Simulation summary

hydroxylated α-cristobalite SiO2(101) (single silanols, 4.9 OH/nm²), O atom (in C2H6GaO; bonded to H and Ga; accepting an H bond from O) of the adsorbed product of the step O-GaEt2* + H2O → O-GaEt(OH)* + C2H6 (earlier: GaEt3 binds at O-H and loses Et as C2H6), adsorbed at a surface density of 0.61 × 10¹⁴ per cm² | r2SCAN+rVV10 (remark: the product may have lower forms) | bonded O–H distance 0.96 Å | bonded O–Ga distance 1.82 Å | H···A hydrogen-bond length (accepted from O) 1.64 Å | z − z(top heavy atom of the adsorbate-free surface) 1.3 Å
hydroxylated α-Al2O3(0001), with 15.3 bridging OH per nm², surface O atom (bonded to H and 2 Al, and to Hf of the adsorbate; donating 2 H bonds to O; level with the adsorbate-free surface's top heavy atom; O-Al 1.88 to 2.03 Å, O-adsorbate Hf 2.20 Å) beside the adsorbed product of the step O-HfCl3* + H2O → O-HfCl2(OH)* + HCl (earlier: HfCl4 binds at O-H and loses Cl as HCl), coverage 0.73 per nm² | r2SCAN+rVV10 (remark: the product may have lower forms) | bonded O–H distance 0.98 Å | shortest donated H···O hydrogen-bond length 2.03 Å
hydroxylated tetragonal SrTiO3(001), SrO-ended, with 3.3 OH that bridge two Sr and 3.3 lattice OH per nm², surface O atom (bonded to H and 2 Sr; accepting an H bond from O; level with the surface's top heavy atom; one of 4 alike) | r2SCAN+rVV10 (remark: the real surface's full reconstruction is left out; the surface is metastable, as it has a lower form) | bonded O–H distance 0.96 Å | bonded O–Sr distance 2.54 Å | H···A hydrogen-bond length (accepted from O) 1.55 Å
non-crystalline HfO2 carrying 6.7 OH per nm² of surface, O atom (bonded to H and O; accepting an H bond from O, donating an H bond to O) of intact adsorbed H2O2, adsorbed at a surface density of 0.84 × 10¹⁴ per cm² | r2SCAN+rVV10 (remark: one small patch, and a learned potential made the glass) | bonded O–H distance 0.99 Å | bond length d(O-O) 1.46 Å | H···A hydrogen-bond length (accepted from O) 2.15 Å | r(H···O) as hydrogen-bond donor 1.71 Å | z − z(top heavy atom of the adsorbate-free surface) -1.0 Å